DFT results

We ran HSE on Ag2 Np1 S5 Sr2 (space group C2/m, monoclinic) and found that its calculated least direct gap is 2.09 eV.